Crystal; Space group; Theory; DOS near E_F (about ±0.4 eV) [states/eV per atom]
Ca₅Mg; P4/mmm; OFR2; 1.036